According to r2SCAN+rVV10, UNF₃ (space group R3̄c) has a heat of formation of -2.87 eV per atom. At the r2SCAN+rVV10 level, Li2VF6 (space group P-1) shows a heat of formation of -3.19 eV per atom. At the r2SCAN+D4 level, SbTe₂ (space group P3̄m1) shows a heat of formation of -0.04 eV per atom. At the r2SCAN level, CuZn3InS5 (space group P1) shows a heat of formation of -0.84 eV per atom.